Calculated properties

c-In₂O₃, cadmium on the indium site, In site, CN = 6 (O), d_avg = 2.19 Å, M = 1 μB (q = 0), 0 μB (q = -1)
functional: HISS
remark: such values missed their lab check
vertical emission energy for recombination of a conduction band electron with the defect in charge state 0: 1.75 eV
E_abs for electron photoemission to the conduction band from q = -1 (vertical): 3.15 eV

hexagonal La₂O₃, nickel on the lanthanum site, total magnetization (μB): 6 for q = +3, 5 for q = +2
functional: r2SCAN
remark: the same atoms are lower as another defect; the spin is unsure; one charge would lose its carrier to a band; such energies were too low in their lab check
vertical emission energy for recombination of a conduction band electron with the defect in charge state +3: 3.65 eV

sapphire (Al₂O₃), magnesium on the aluminum site, total magnetization (μB): 1 for q = 0, 0 for q = -1
functional: HISS
remark: such values missed their lab check
vertical emission energy for recombination of a conduction band electron with the defect in charge state 0: 6.53 eV
Franck-Condon photoionization energy for hole release from charge 0: 2.92 eV

cubic Y₂O₃, iron on the yttrium site, Y site, CN = 6 (O), d_avg = 2.28 Å, M = 3 μB (q = +2), 4 μB (q = +1)
functional: HSE06
remark: such energies were too low in their lab check
vertical emission energy for recombination of a conduction band electron with the defect in charge state +2: 3.77 eV

hexagonal BN, boron-site vacancy, total magnetization (μB): 2 for q = -1, 1 for q = -2
functional: r2SCAN
remark: such energies were too low in their lab check
vertical emission energy for recombination of a conduction band electron with the defect in charge state -1: 0.61 eV
E_abs for electron photoemission to the conduction band from q = -2 (vertical): 2.70 eV
E_em^vert (h⁺ capture, initial q = -2): 2.08 eV
Franck-Condon photoionization energy for hole release from charge -1: 4.18 eV

Si, carbon at an interstitial site next to substitutional platinum, net spin moment: 0 μB for charge 0, 1 μB for charge -1, metastable defect configuration for charge -1
functional: HISS
remark: the same atoms are lower as another defect; the spin is unsure; such values missed their lab check
vertical emission energy for recombination of a conduction band electron with the defect in charge state 0: 0.42 eV
E_abs for electron photoemission to the conduction band from q = -1 (vertical): 0.57 eV
E_em^vert (h⁺ capture, initial q = -1): 0.86 eV
Franck-Condon photoionization energy for hole release from charge 0: 1.00 eV

ordered Hf₀.₅Zr₀.₅O₂ (space group #7), hydrogen at an interstitial site next to magnesium on the hafnium site, total magnetization (μB): 1 for q = -2, 0 for q = -3
functional: r2SCAN
remark: one charge is never the lowest (negative U); the pair isn't bound at some charges; the host also self-traps holes; such energies were too low in their lab check
E_em^vert (h⁺ capture, initial q = -3): 0.44 eV

beta-Si₃N₄, nitrogen-site vacancy next to phosphorus on the silicon site, N site, CN = 3 (Si), d_avg = 1.74 Å, M = 1 μB (q = -1), 0 μB (q = -2)
functional: r2SCAN
remark: one charge is never the lowest (negative U); such energies were too low in their lab check
vertical emission energy for recombination of a conduction band electron with the defect in charge state -1: 0.08 eV
E_abs for electron photoemission to the conduction band from q = -2 (vertical): 2.71 eV
E_em^vert (h⁺ capture, initial q = -2): 2.28 eV
Franck-Condon photoionization energy for hole release from charge -1: 4.91 eV